NaGe2O2(AsO4) (space group C2/c) | r²SCAN shifted to the HSE06 gap | optical absorption edge at 1 μm⁻¹ (direct transitions only) 4.72 eV | calculated excess of the optical onset over the energy gap 0.10 eV | optical absorption edge at 10 μm⁻¹ (direct transitions only) 4.95 eV | direct optical absorption coefficient α at λ = 589 nm 0.00 per μm | ideal solar conversion efficiency of a 0.5 micron thick PV cell without phonon-assisted absorption 0.0 %